First-principles data

Q: What does rev-vdW-DF2 give for a sheet of SnWMoS6 in Cm (1 layer)?
A: The electron affinity χ is 5.41 eV.

Q: What does HSE12s give for a (001) thin film of CuSn2Sr (about 9 Å thick, with Pb for the outermost Sn)?
A: The workfunction is 3.94 eV.

Task: estimate the HSE06 result for a 2D sheet of Br3ClO8U4 (remark: doubtful: it includes the strain energy of another functional's geometry).
Answer: E_mix (reference: UO2Br and UO2Cl sheets of the same type) 0.134 meV per atom

Q: What does r²SCAN give for an As-for-Mg substitution (4-fold site) in Mg3BN3 (magnesium boronitride) in P6_3/mmc, no. 194 (1 in 18)?
A: The substitutional energy is 5.29 eV.

Q: What does HSE12s give for Nb4W3 in R-3m?
A: The D(E) averaged from about 0.4 eV below to about 0.4 eV above EF is 0.760 states/eV per atom.

Q: What does SevenNet-0 (machine-learned potential) give for Pd2Cu2InSn in I4mm?
A: The cell volume per atom is 17.1 Å³ per atom.

Task: estimate the r²SCAN result for Ge substituting for Si (site 7 of 10) in Sn2Si5 in P1 (1 in 20).
Answer: substitutional energy -0.03 eV

Q: What does HSE06 give for a Mg2PtSn(11-20) slab in P6_3/mmc, no. 194 (11.5 Å film)?
A: The workfunction is 4.17 eV.